[hybrid DFT (HSE06)] YAu3B2 (P6/mmm) (remark: doubtful: it includes the strain energy of another functional's geometry): ΔHf = 0.19 eV/atom
[DFT (PBEsol)] InAl5As4Bi2 (P3m1, No. 156): ΔHf = -0.16 eV/atom